DFT results

## S3Se2Sn3Te in #156
r²SCAN+D3(BJ) results
V/N: 25.5 Å^3/atom

## Cd2IrO4 in P2/m, on the lattice of Mn2IrO4
PBEsol results
polycrystalline P-wave velocity: 5.182 km/s
transverse wave speed cT in a polycrystalline solid: 1.930 km/s
Debye characteristic temperature from elastic data: 295.2 K